Calculated properties

[GGA-PBEsol] monoclinic B4InSb5 (Cm), neutral interstitial Li, calculated in a cell of 30 atoms: density of states within about 0.4 eV of the Fermi level = 0.203 states/eV per atom
[LDA] In5Ga2P4As3 (Cm), Pb substituting for In (site 5 of 5), 1 in 10: theoretical gap between filled and empty levels = 0.000 eV